Calculated properties

According to r2SCAN+rVV10, tetragonal Sc2CuAl [No. 123] has a net magnetic moment of 0.0 μB/atom.

At the DFT (r2SCAN) level, cubic HfMoBe4 [No. 216] shows a net magnetic moment of 0.2 μB/atom.

According to r2SCAN+U, orthorhombic iron(III) vanadate [No. 63] has a net magnetic moment of 0.0 μB/atom.

At the DFT (r2SCAN) level, tetragonal Y2NiAl4Ge2 [No. 139] shows a net magnetic moment of 0.0 μB/atom.

According to DFT (r2SCAN), CuCd2InS4 [I-42m] has a net magnetic moment of 0.0 μB/atom.

According to r2SCAN+rVV10, Ba2NiWO6 [Fm-3m] has a net magnetic moment of 0.0 μB/atom.

According to DFT (r2SCAN), MgSb2Te4 [R-3m] has a net magnetic moment of 0.0 μB/atom.

According to DFT (r2SCAN), cubic NdIr2 [No. 227] (remark: 4f moments left out) has a net magnetic moment of 0.0 μB/atom. Experiment gives it a saturation moment per atom of 0.49 μB (cubic Laves).

At the r2SCANh level, triclinic Bi8CuSi7O28 [No. 1] (remark: the magnetic order is undecided) shows a net magnetic moment of 0.1 μB/atom.

At the DFT (r2SCAN) level, UNi [I213] shows a net magnetic moment of 0.6 μB/atom.

At the DFT (r2SCAN) level, cubic Co10GaB3 [No. 225] shows a net magnetic moment of 0.9 μB/atom.

According to DFT (r2SCAN), triclinic Cu15TiMo8O32 [No. 1] (remark: the magnetic order is undecided) has a net magnetic moment of 0.0 μB/atom.

At the r2SCAN+rVV10 level, rhombohedral AgAl31Sb8As24 [No. 160] shows a net magnetic moment of 0.0 μB/atom.

At the r2SCAN+rVV10 level, monoclinic SrFeTeO6 [No. 5] shows a net magnetic moment of 0.0 μB/atom.

At the r2SCAN+rVV10 level, 1T-Nb2CS2 shows a net magnetic moment of 0.0 μB/atom.

According to r2SCAN+U, ZnCr2O4 [Fd-3m] has a net magnetic moment of 0.0 μB/atom.

According to DFT (r2SCAN), tetragonal K2ZnSnSe4 [No. 121] has a net magnetic moment of 0.0 μB/atom.

At the r2SCANh level, Ga28Al3AsO48 [P1] shows a net magnetic moment of 0.0 μB/atom.

At the DFT (r2SCAN) level, monoclinic Fe5CoAl6 [No. 10] (remark: the magnetic order is undecided) shows a net magnetic moment of 0.0 μB/atom.

According to DFT (r2SCAN), orthorhombic SrAuCd [No. 62] has a net magnetic moment of 0.0 μB/atom.

According to r2SCAN+rVV10, monoclinic CdC6O4N2H2 [No. 14] has a net magnetic moment of 0.0 μB/atom.

According to DFT (r2SCAN), hexagonal Sr5In2Al3Sn [No. 187] has a net magnetic moment of 0.0 μB/atom.

At the DFT (r2SCAN) level, trigonal Y2N [No. 164] shows a net magnetic moment of 0.0 μB/atom.

According to DFT (r2SCAN), triclinic Mg7In8ReF40 [No. 2] (remark: the magnetic order is undecided) has a net magnetic moment of 0.0 μB/atom.